DFT results

According to PET-OMat-S (machine-learned potential), FeCoB2 (space group P21/c) has a volume of 8 Å³ per atom. At the DFT-r2SCAN level, TaV3Pt12 (space group Fmm2) shows a volume of 15 Å³ per atom. At the DFT-HSE06 level, Hf2ZrPd4As4 (space group I-42m) shows a volume of 20 Å³ per atom. According to DFT-PBEsol, Zr4SeS (space group C2/m) has a volume of 20 Å³ per atom. At the DFT-r2SCAN level, SnSO5 (space group C2/c) shows a volume of 13 Å³ per atom. According to DFT-HSE06, Cs2PtCl2Br2 (space group Pmm2) has a volume of 41 Å³ per atom. At the DFT-r2SCAN level, Cs2ThI6 (space group P-3m1) shows a volume of 49 Å³ per atom. According to DFT-PBEsol, Ba3In2Ge2 (space group Immm) has a volume of 33 Å³ per atom.